Computed values

Formula & Symmetry & Functional & Result \\
\hline
Y2Ag5Si2 & P4/mmm & DFT-r2SCAN & near-Fermi-level density of states (DOS, window half-width ≈ 0.2 eV) 0.480 states/eV per atom \\
ZrCoNi & Cmcm & optB88-vdW & theoretical VBM–CBM gap 0.00 eV \\